{"formula": "elemental silicon (Si)", "case": "complex of a substitutional Pt dopant and an interstitial Li atom", "xc": "HSE06", "remark": "at or just beyond a band edge in HSE06", "transition level above valence band (+2/+1) [eV]": 0.01, "transition level below conduction band (+2/+1) [eV]": 1.13}
{"formula": "hafnium zirconate (HfZrO₄)", "sg": "No. 7", "case": "complex of substitutional La on the Hf site and substitutional Ta on the Hf site, an ordered alloy", "xc": "PBE0", "remark": "some electrons of La_Hf–Ta_Hf(-4) may be the host's own; some electrons of La_Hf–Ta_Hf(-5) may be the host's own; La_Hf–Ta_Hf(-5) may not be converged", "transition level above valence band (-4/-5) [eV]": 5.71}